Computed values

We ran r2SCAN+rVV10+SOC on V_Rh⁰ in RhLaAsO [P4/nmm] (supercell of 32 atoms) and found that its density of states within about 0.4 eV of the Fermi level is 0.377 states/eV per atom.